Calculated properties

AMSET without the carriers' screening of phonons (r²SCAN's bands fitted to HSE06's, with spin-orbit coupling) run on ordered Bi2Se1.5S1.5 in Pmc21 finished: POP share of the total hole scattering rate at 600 K (pure crystal) = 96 %, best-to-worst-axis S²σ ratio at 600 K from AMSET, at the hole concentration that maximises the best-axis S²σ = 7.8, (S²σ)_max for hole doping along the highest-PF axis (AMSET, T = 600 K) = 3.9 μW/(cm K²), electrical conductivity σ computed with AMSET for 10¹⁹ cm⁻³ hole doping at 600 K = 5 S/cm, hole drift mobility μ computed using AMSET at a carrier density of 10¹⁹ cm⁻³ and 600 K = 3 cm²/Vs
r2SCAN run on ordered Cu3Ta0.5Nb0.5Te4 in P-4m2, (110) slab finished: surface energy = 0.41 J m-2
r2SCAN run on Ra3Lu4O9 in R-3 finished: bulk modulus K = 118 GPa
an optimally tuned hybrid with spin-orbit coupling run on MgBeTe2 in I-42d finished: theoretical VBM–CBM gap = 3.21 eV
r2SCAN run on N4 W1 Zn3 in Pmn21 finished: r2SCAN-BTE κl ∥ a at 300 K = 36.89 W m-1 K-1, κL along b at 300 K (r2SCAN, phonon BTE) = 33.02 W m-1 K-1, lattice thermal conductivity κL in the c direction at 300 K from the phonon BTE with the r2SCAN functional = 41.08 W m-1 K-1, phonon mean free path at which the normalized cumulative κL reaches 0.5 (BTE with r2SCAN, T = 300 K) = 208.7 nm, average LTC at 300 K excluding isotope scattering, from r2SCAN Boltzmann transport calculations = 41.97 W m-1 K-1, 4-phonon to total scattering rate ratio for heat-carrying modes (phonon BTE, r2SCAN, 300 K) = 9.0 %
Boltzmann transport in two models of scattering (r²SCAN's bands fitted to HSE06's, with spin-orbit coupling) run on Cd1 Pb3 Se4 in R-3m, temperature: 600, bands: hse06, doping: 19 finished: two-signed Seebeck coefficient S (T = 600 K) = 0.0 μV/K
PBEsol run on Gd1 Tl3 in Pm-3m finished: highest spin polarisation of the phonon-limited conductivity along any direction = 0.00 %, unsigned mean current spin polarisation with phonon scattering alone = 0.00 %, ρel-ph (T = 300 K, lowest-resistivity direction) = 18.89 μΩ cm
Boltzmann equation in r²SCAN run on Be2 Cu1 Ga1 Te4 in I-42m finished: fraction of the phonon thermal conductivity carried by interband tunneling at 300 K (r2SCAN BTE) = 0.39 %, highest-to-lowest directional ratio of lattice thermal conductivity κl at 300 K obtained by solving the BTE with r2SCAN force constants = 1.19, lattice contribution to the thermal conductivity along the least conducting axis at 300 K, calculated by solving the BTE with the r²SCAN functional = 17.51 W m-1 K-1, ⟨Γ/ω⟩ (phonon BTE, r2SCAN, 300 K) = 0.73 %, directionally averaged lattice thermal conductivity κL at 300 K from the r2SCAN phonon BTE = 19.70 W m-1 K-1